First-principles data

bare Ti(0001), C atom (in C5HF4O2; bonded to 2 C and O) of reacted hexafluoroacetylacetone (enol) (split into C5HF4O2 (on Ti), 2 × F (on Ti) and H (on Ti)), coverage 0.84 per nm²
functional: PBEsol ΔSCF on r2SCAN+rVV10 geometries
remark: not checked against measurements; other products may be lower
core-level C 1s binding-energy shift (relative to C bonded to O and 2 C in gaseous Hhfac, 1.31, 1.36 and 1.52 Å from its heavy neighbours, after adding the adsorbate-free surface's work function): -3.25 eV

the aqueous oxidation of the Si-Si bond of SiH(SiH3)(OH)-SiH3 (a cluster model of silicon) by H2O2 with HF, 3 further explicit waters, etchant at 1 mol/L, its parts already together, an alternative to the lowest path found, multistep oxidation
functional: DLPNO-CCSD(T)/CBS//B3LYP-D4 plus ωB97M-V/SMD solvation
remark: this method missed its lab check
ΔG‡ at 25 °C (maximum rise in G from the reactants or any prior minimum): 107.6 kJ mol⁻¹